PBE run on HfZr3N4 [Pmmm, no. 47], O dopant on a N site (ON) (site 3 of 3), site fraction 1/16 finished: substitution energy E_sub = -1.38 eV
rVV10 run on TaWO4 [P-6m2, no. 187], Sb dopant on a Ta site (SbTa), site fraction 1/4 (remark: doubtful) finished: substitution energy E_sub = 6.08 eV